## clean monoclinic ZrO₂(-111) slab, surface O atom (bonded to 3 Zr, and to Hf of the adsorbate; 0.3 Å below the adsorbate-free surface's top heavy atom) beside the adsorbed product of the step HfCl3* → HfCl2* + Cl* (earlier: HfCl4 dissociates at its bond to Cl), areal coverage of 0.75 per square nanometer
r2SCAN+rVV10 results
remark: the product may have lower forms
shortest O-Zr bond distance: 2.16 angstrom
longest O–Zr bond length: 2.70 angstrom
d(O–Hf_ads): 2.04 angstrom